When K2MgNpO6 in Fm-3m is calculated with r²SCAN, the density of states at the Fermi level with spin-orbit coupling is 0.71 per eV per atom.
We ran r²SCAN on NdPtAl in Pnma and found that its density of states at the Fermi level with spin-orbit coupling is 0.59 per eV per atom.
When ScTi2AuN in P4/mmm is calculated with r²SCAN, the density of states at the Fermi level with spin-orbit coupling is 0.30 per eV per atom.
We ran r²SCAN on Ta2Ru3Rh3 in Pmmm and found that its density of states at the Fermi level with spin-orbit coupling is 0.90 per eV per atom and its binding energy per atom relative to free atoms (SOC included) is 6.57 eV atom⁻¹.